{"formula": "FeNi", "sg": "Pmmn", "case": "under biaxial strain of +2% in the (001) plane", "xc": "DFT-PBEsol", "longest distance from Fe to its first shell of neighbours [Å]": 2.554, "strain normal to the (001) plane [%]": -1.550}
{"formula": "FeO₂Se₂Ta", "sg": "P2/m", "case": "uniaxial strain ε = +0.75% along [001]", "xc": "DFT-PBEsol", "longest distance from Fe to its first shell of neighbours [Å]": 2.140, "mean transverse strain [%]": -0.239}
{"formula": "Fe₂NiPt", "sg": "Cmmm", "case": "under biaxial strain of -3% in the (010) plane", "xc": "DFT-PBEsol", "longest distance from Fe to its first shell of neighbours [Å]": 2.584, "strain normal to the (010) plane [%]": 2.873}
{"formula": "RuFe", "sg": "Cm", "case": "-0.5% biaxial strain in the (001) plane", "xc": "DFT-PBEsol", "remark": "doubtful", "longest distance from Fe to its first shell of neighbours [Å]": 2.641, "strain normal to the (001) plane [%]": 0.433}